Simulation summary

oxygen vacancy with incorporated selenium near the interface of amorphous SiO2 on amorphous InGaZnO4, model 2, 0.5 Å deep in a-InGaZnO4, measured from interface 1 / DFT-HSE06 (remark: one site in one model; includes a wider rearrangement of the stack; a lower structure may be missing; not checked against measurements) / passivation reaction energy (negative if exothermic) exchanging atoms with trigonal Se (Fermi level at mid-gap of amorphous InGaZnO4) 0.33 eV / energy change on passivating with H2Se and liberating H2 (negative if exothermic), E_F at mid-gap of amorphous InGaZnO4 0.32 eV